Simulation summary

formula; system; method; remark; lattice thermal conductivity κL (300 K, 1e17 defects/cm³) [W/mK]; κ_lat(300 K) at a defect concentration of 1×10¹⁸ cm⁻³ [W/mK]; lattice thermal conductivity κl (300 K, 1e19 defects/cm³) [W/mK]; lattice thermal conductivity (LTC) with 1 × 10^20 defects/cm^3 at T = 300 K [W/mK]
4H-SiC; Ag_Si, 4H polytype, neutral defect on the hexagonal Si site with 3 unpaired electrons, orientational average; r2SCAN + T-matrix and Boltzmann transport; "this method missed its lab check; leaves out scattering by the defect's spin or reorientation"; 424; 396; 313; 159